DFT results

adsorbate-free Ru(0001), surface Ru atom (bonded to H and 9 Ru, and to C of the adsorbate; 0.1 Å above the adsorbate-free surface's top heavy atom) beside reacted Hf(MeCp)2Me(OMe) (split into C13H17HfO (on Ru) and CH3 (on Ru)), coverage 0.63 per nm²
functional: r2SCAN+rVV10
remark: other products may be lower
bonded Ru–H distance: 1.92 Å
shortest Ru–Ru bond length: 2.62 Å
longest Ru-Ru bond distance: 2.75 Å
Ru(surface)-C(adsorbate) bond distance: 2.56 Å